DD-PBE0 on HSE06 geometries run on 4H-silicon carbide, complex of a missing C atom and P at the Si position, 4H polytype, charge +2, spin 1/2, on the quasi-cubic site of C and the quasi-cubic site of Si, about C3v symmetry, nucleus: C with 4 Si at 1.85 to 1.90 Å, 4.87 Å from the atom with the most spin, mean of 3 alike finished: isotropic ¹³C hyperfine coupling a = 12.7 MHz, axial ¹³C hyperfine coupling b (A∥ = a + 2b) = 2.89 MHz, net spin on the atom (in its Voronoi cell) = 0.028 electrons